Calculated properties

| formula | symmetry | case | method | remark | surface energy [J/m²] |
|---|---|---|---|---|---|
| MgHf4In5 intermetallic | P4/mmm, No. 123 | (101) surface plane, thickness t = 9.2 Å | HISS | doubtful: it includes the strain energy of another functional's geometry | 1.51 |
| Sc2MoMn intermetallic | P4mm, No. 99 | (110) surface plane, thickness t = 4.3 Å | HISS | doubtful: it includes the strain energy of another functional's geometry | 1.92 |
| Y2ScZr3N6 (yttrium scandium zirconium nitride) | C2/m, No. 12 | (010) surface plane, thickness t = 9.8 Å | HISS+SOC | doubtful: it includes the strain energy of another functional's geometry | 2.67 |
| ordered Ga0.2Al0.8N(100) surface | I-4, No. 82 | thickness t = 13.9 Å | PBEsol+D3(BJ) | doubtful: it includes the strain energy of another functional's geometry | 4.51 |